Computed values

Task: estimate the optB86b-vdW result for NO$_2$Cl [P$\bar{4}$2$_1$m].
Answer: formation energy per atom -0.3 eV atom⁻¹

Q: What does PBE give for intermetallic Mn$_2$IrPt [P4/mmm]?
A: The formation energy per atom is -0.3 eV atom⁻¹.